| crystal | space group | case | theory | remark | result |
|---|---|---|---|---|---|
| AgAuSn2 | P4/mmm | lattice fixed to that of AgInSn2 | r²SCAN | without LO-TO splitting | ω_max(Γ) 73 cm⁻¹ |
| rhombohedral perovskite BiAlO3 | - | strained +4.5% in shear between [1-100] and [11-20] | DD-RSH-CAM | - | calculated smallest direct gap 4.465 eV |
| TaPt | P4/nmm | +3% (100) biaxial strain, out-of-plane dimension fixed | HSE | without LO-TO splitting | ω_max(Γ) 175 cm⁻¹ |
| ordered K1.5Rb0.5Sn0.5Ge0.5As2 | P1 | - | DFT-LDA | doubtful: it includes the strain energy of another functional's geometry | ΔE_mix vs. Cm K3RbGe2As4 and Cm K3RbSn2As4 4.031 meV/atom |